- BNbO4 (space group I41/amd): GGA-PBE (remark: doubtful: it includes the strain energy of another functional's geometry) formation energy -2.6 eV/atom
- WMoS4 (space group P-3m1): PBE+D3(BJ) formation energy -1.0 eV/atom
- RuCoNiSi6 (space group P3m1): vdW-DF-C09 (remark: doubtful: it includes the strain energy of another functional's geometry) formation energy -0.4 eV/atom
- Sn2Ge3SiN8 (space group Cm): PW91 (remark: doubtful: it includes the strain energy of another functional's geometry) formation energy 0.0 eV/atom